DFT results

SevenNet-l3i5 (machine-learned potential) gives W3Si2Ge4 (Fmm2) a polycrystalline transverse sound velocity of 2.869 km/s and a θD from the mean sound velocity of 388.8 K.

PBE gives a NOTa(001) slab (No. 12) (19.3 Å thick layer) a VBM depth below vacuum of 6.04 eV.

MACE-MPA-0 (machine-learned potential) gives a neutral Te vacancy (next to 3 W) in NbWTe4 (P-6m2) (24-atom cell, from the pure elements) (remark: doubtful: it includes the strain energy of another functional's geometry) a formation energy E_f of 2.42 eV.

r2SCAN gives ScAl₂N₃ (scandium aluminum nitride) (No. 71) an a-axis length of 2.955 angstrom, a cell parameter along the b axis of 4.300 angstrom and a unit cell dimension c of 8.878 angstrom.